Au2In2Sn in Cmcm by r2SCAN -> optical reflectivity R at 450 nm 75 %, optical reflectivity R at 550 nm 73 %, optical reflectivity R at 633 nm 71 %, optical reflectivity R at 650 nm 70 %
Be3(PO4)2·2H2O in C2/c by r2SCAN shifted to the HSE06 gap -> refractive index at 589 nm at 37° to the c axis 1.54, n(589 nm) at 32° from the a axis 1.56, refractive index at 589 nm for light polarized along b 1.57